First-principles data

Compound, Case, Theory, Remark, Result
"hydroxylated m-HfO2(-111) with 2.3 terminal OH, 2.3 bridging OH and 2.3 H2O per nm²", "N atom (in C6H18N3Sn; bonded to 2 C and Sn, and to Hf of the surface) of the adsorbed product of the step O-H* + Sn(NMe2)4 → O-Sn(NMe2)3* + HNMe2, adsorbate coverage of 0.76 per nm²", HSE06 ΔSCF on r2SCAN+rVV10 geometries, not checked against measurements; the product may have lower forms, N 1s binding energy shift with respect to N bound to 2 C and one Sn in gas-phase TDMASn -0.33 eV
"hydroxylated monoclinic ZrO2(-111), with 4.5 bridging OH per nm²", "N atom (in C4H13N2Si; bonded to 2 C and Si) of the adsorbed product of the step O-H* + SiH(NMe2)3 → O-SiH(NMe2)2* + HNMe2, coverage 0.75 per nm²", r2SCAN ΔSCF on r2SCAN+rVV10 geometries, not checked against measurements; the product may have lower forms, N 1s core-level shift relative to N bonded to 2 C and Si in gas-phase SiH(NMe2)3 -0.18 eV; initial-state N 1s binding-energy shift vs. N bound to 2 C and Si in gas-phase tris(dimethylamino)silane (TDMAS) 0.72 eV; relaxation contribution to the N 1s BE shift relative to N bonded to 2 C and Si in the free SiH(NMe2)3 molecule -0.90 eV